Calculated properties

Within rSCAN, Ga3Al3P5As (P3m1) (-0.5% biaxial strain in the (0001) plane) is found to have an electron band mass of 0.32 m_e.

Within TASK, ordered Ge₀.₇₅Si₀.₂₅O₂ (#65) ((001) plane strained biaxially by +1%) is found to have an electron band mass of 0.34 m_e.

Within GLLB-SC, ZnSnO3 (Pnma) (on the lattice of CdSnO3) is found to have an electron band mass of 0.23 m_e.

ordered In₀.₈Al₀.₂P (#160) was studied in GGA-PBE, where its electron band mass equals 0.07 m_e.

PbAl2ZrO6 (I-42m) was studied in r²SCAN, where its electron band mass equals 0.97 m_e.

h-boron nitride (+1.12% shear deformation between [112̄0] and [11̄00]) was studied in rev-vdW-DF2, where its electron band mass equals 0.53 m_e.

CuBiSCl2 (Cmcm) (+2% uniaxial strain along [100]) was studied in PBE+D3(BJ), where its electron band mass equals 0.41 m_e.

Sr₂LaNbO₆ (#25) ((001) plane strained biaxially by +1.5%) was studied in GGA-PBEsol, where its electron band mass equals 0.55 m_e.

Within GGA-PBEsol, anatase-type tin dioxide (#141) ((001) plane strained biaxially by -1.2%) is found to have an electron band mass of 0.21 m_e. In the lab, unstrained SnO2 (rutile, P42/mnm) shows an electron mass of 0.24 m_e.

ordered Ge₀.₃Si₀.₇ (#8) (uniaxially strained by +1.2% along [100]) was studied in GGA-PBE (remark: doubtful), where its electron band mass equals 0.26 m_e.

GeSi₁₃ (#8) was studied in GGA-PBE, where its electron band mass equals 0.26 m_e.

Within GGA-PBEsol, ilmenite-type MnNiO₃ ((112̄0) plane strained biaxially by -1.6%) is found to have an electron band mass of 2.65 m_e.

Within GGA-PBE, ScAl₂BN₄ (#6) (remark: doubtful) is found to have an electron band mass of 0.35 m_e.

Al7As6Sb (I-4m2) was studied in DFT-LDA (remark: doubtful), where its electron band mass equals 0.44 m_e.

CsNa3S2 (C2/m) was studied in GGA-PBEsol, where its electron band mass equals 0.30 m_e.

ordered Sn₀.₅Ge₀.₅Se (#26) (uniaxially strained by +2% along [100]) was studied in DFT-LDA (remark: doubtful), where its electron band mass equals 0.21 m_e.

Within GGA-PBE, alpha-aluminum fluoride (#167) is found to have an electron band mass of 0.54 m_e.

Within GGA-PBE, monoclinic tungsten trioxide (#14) ([100] axis strained by -2.4%, remaining dimensions unchanged) (remark: doubtful) is found to have an electron band mass of 0.53 m_e. When unstrained WO3 (P21/c) is measured, the electron mass is 0.9 m_e (298 K, approximate value).

A sheet of ordered AlSe₀.₅S₀.₅ (under an in-plane biaxial strain of -1%) was studied in GGA-PBEsol (remark: doubtful), where its electron band mass equals 0.54 m_e.

BaAlSiH (#156) ((0001) plane strained biaxially by +0.5%) was studied in rSCAN, where its electron band mass equals 0.29 m_e.

Within mBJ, magnesium sulfide (MgS) (#186) is found to have an electron band mass of 0.34 m_e.

CuScNF (#156) was studied in WC, where its electron band mass equals 0.56 m_e.

Within GFN1-xTB (tight binding), wurtzite CuCl (P63mc) (+1.6% uniaxial strain along [1-100]) is found to have an electron band mass of 0.41 m_e. Experimentally, unstrained CuCl (phase not stated) has an electron mass of 0.43 m_e (derived from exciton-electron collision model and exciton reduced mass 0.39, H-band luminescence shift).

half-Heusler TaFeSb ((001) plane strained biaxially by +1%) was studied in GGA-PBEsol (remark: doubtful), where its electron band mass equals 0.33 m_e.

Within mBJ, ordered Mg₀.₅Zn₀.₅O (#8) (pressure: 12 GPa) is found to have an electron band mass of 0.41 m_e.

19H-SiC (P3m1) (+0.5% biaxial strain in the (10-10) plane) was studied in r²SCAN, where its electron band mass equals 0.40 m_e. Experiment gives unstrained SiC (α, P63mc) an electron mass of 0.6 m_e (averaged effective mass).

Within GGA-PBEsol, In₂AlP₂As (#44) (keeping the In₂GaP₂As lattice) is found to have an electron band mass of 0.08 m_e.

Within GGA-PBEsol, a sheet of tungsten disulfide (WS₂) is found to have an electron band mass of 0.30 m_e.

HfSnSi2O8 (I-4m2) was studied in DFT-LDA, where its electron band mass equals 0.41 m_e.

TiWO₅ (#6) ((001) plane strained biaxially by -2%) was studied in optB88-vdW, where its electron band mass equals 0.63 m_e.

strontium metaantimonate (SrSb₂O₆) (#162) (keeping the SrBi₂O₆ lattice) was studied in GGA-PBE, where its electron band mass equals 0.37 m_e.

Rb₂HgF₄ (#139) (pressure: 2 GPa) was studied in GGA-PBEsol, where its electron band mass equals 0.60 m_e.